First-principles data

hybrid DFT (HSE06) gives a (100) film of MgZn3O4 (about 11 Å thick) a computed smallest direct gap of 3.284 eV.